* InGaZnO4 (R3m) with Ta on 11.1% of the Zn sites (1.4×10²¹ cm⁻³), crystal with Ga and Zn in separate layers, periodic array of neutral dopants, at the undoped r2SCAN lattice, site symmetry m, no spin-orbit coupling: r2SCAN (remark: the same calculation in HSE06 missed its lab check; another form is close in energy, and other methods may prefer it) rigid-band blue shift of the absorption edge of the undoped host at the same electron density 1.882 eV, optical effective mass of the undoped host in the rigid-band approximation at the same electron concentration 0.639 m_e, unscreened Drude plasma frequency of the pure host with equivalent rigid-band electron doping 2.42 eV